DFT results

When orthorhombic MgScZn$_{4}$ (Pmmm) is calculated with DFT-r2SCAN (remark: without LO-TO splitting), the highest zone-center phonon frequency is 247 cm⁻¹.
We ran DFT-HSE06 on rhombohedral Hf$_{2}$AlC (R-3m) (remark: without LO-TO splitting) and found that its highest zone-center phonon frequency is 614 cm⁻¹.